Simulation summary

Formula; Case; Method; Density of states N(E) averaged over approximately E_F ± 0.4 eV [states/eV per atom]; Spin polarization near E_F [%]; Total spin magnetic moment of the cell [μ_B]; Maximum local spin moment [μ_B]
orthorhombic YVO3; substitutional selenium impurity at the oxygen site (Se_O) (5-fold site), 1/24 substitution; DFT-PBEsol; 0.462; 96.57; 16; 1.579